Q: What does hybrid DFT (HSE06) give for L11 PtPd (space group R-3m)?
A: The frequency of the lowest Γ-point optical mode (negative values denote imaginary frequencies) is 101.4 cm^-1.

Q: What does r²SCAN+D3(BJ) give for F8MgNbO2V (space group Cm, #8) (+1.2% [100] uniaxial strain)?
A: The frequency of the lowest Γ-point optical mode (negative values denote imaginary frequencies) is 43.59 cm^-1.